Compound, Symmetry, System, Functional, Result
AlC2P, "I-42d, #122", -, HISS, calculated electronic band gap at the HISS level 2.67 eV; calculated difference between the lowest direct and fundamental band gaps (E_dir − Eg) in HISS 0.00 eV
Ca3Y2Te2SeS2, "R3m, #160", -, DFT (r2SCAN), net magnetization 0.0 μ_B/atom
RbNaMo2O4, P63/mmc, -, r2SCAN+U, heat of formation -1.9 eV atom⁻¹
Ba2MgB2N4, "I-42d, #122", -, DFT (PBEsol), heat of formation -1.0 eV atom⁻¹
FeCo5Ga4, "P4/mmm, #123", -, DFT (r2SCAN), calculated bandgap energy 0.0 eV
NaBiS2, C2/c, -, DFT (r2SCAN), heat of formation -0.9 eV atom⁻¹
Zn3Be2S5, Cm, (010) surface, DFT (r2SCAN), ionization potential (IP) 6.4 eV
La3Sc2Al3O12, "Ia-3d, #230", -, an optimally tuned hybrid with spin-orbit coupling, calculated bandgap energy 6.3 eV